niobium in place of an ruthenium atom in amorphous Ru37Ta37N26, average over sites by r²SCAN (remark: a learned potential made the glass) => Bader partial charge of niobium 1.03 e, VB(Nb) 13.9 Å^3, Nb magnetic moment 0 μB, distance from Nb to its nearest neighbor 2.30 angstrom
AlSc (Pm-3m, no. 221), Nb diffusing by the vacancy mechanism, substituting for Al, as a complex with a vacant Al site by r²SCAN => net Bader charge of the Nb atom in the transition state -1.10 e, local magnetic moment on Nb in the transition state 0 μB, defect relaxation volume in the saddle-point configuration 14.0 Å^3, shortest Nb-Sc interatomic distance at the saddle point 2.87 angstrom, shortest Nb-Al interatomic distance at the saddle point 3.00 angstrom
Al2Pt (Fm-3m, no. 225), Nb diffusing by the vacancy mechanism, substituting for Al, as a complex with a vacant Al site by r²SCAN => net atomic charge of Nb from Bader analysis, lowest-energy state 1.40 e, magnetic moment of Nb in the lowest-energy state 0 μB, relaxation volume Ω_rel of the lowest-energy state -1.3 Å^3, nearest niobium-platinum separation in the lowest-energy state 2.55 angstrom, nearest niobium-aluminum separation in the lowest-energy state 2.97 angstrom
TaC (Fm-3m, no. 225), diffusion of interstitial Nb by r²SCAN => net Bader charge of the Nb atom in the transition state 1.07 e, local magnetic moment on Nb in the transition state 0 μB, defect relaxation volume in the saddle-point configuration 28.5 Å^3, shortest Nb-C interatomic distance at the saddle point 1.99 angstrom, shortest Nb-Ta interatomic distance at the saddle point 2.34 angstrom